An O atom (bonded to 1 In, 1 Ga and 1 Zn at 1.79 to 2.14 Å) in amorphous InGaZnO4 of low density (5.24 g/cm³) (defect-free, quenched sample 8) was studied in HSE06 on r²SCAN geometries (remark: such values missed their lab check; a learned potential made the glass), where its nuclear quadrupole coupling constant C_Q of ¹⁷O equals 4.25 MHz.